Simulation summary

Calculations on Sc2AgGa3 (Pmm2) with DFT-HSE06 (remark: without LO-TO splitting) yield an ω_max(Γ) of 243 cm⁻¹. With DFT-r2SCAN, we obtain for ZrAuAl (F-43m) (remark: doubtful) an isotropic average of the lattice thermal conductivity tensor at 300 K of 20.39 W/(m·K) and a mean κ_lat of the monoisotopic crystal at T = 300 K of 20.62 W/(m·K).